GGA-PBEsol gives potassium cadmium tin sulfide (K$_2$CdSnS$_4$) (C2, No. 5) a ΔH$_f$ of -0.9 eV/atom.

r²SCAN predicts that barium mercury germanide (BaHgGe) (P6$_3$/mmc, No. 194) has a −ε$_1$/ε$_2$ at 633 nm of 0.25, a 633 nm reflectivity of 54 % and a luminous transmittance in daylight (10 nm film) of 37 %.

strained cells' stresses (r²SCAN) predicts that ZnBe4S5 (Imm2) (temperature: 900, bands: hse06, carriers: holes, doping: 19) has a P-wave modulus (AMSET input) of 174 GPa.

GGA-PBEsol predicts that Sr2(BN2)(N3) (R-3m) has a ΔH$_f$ of -0.8 eV/atom.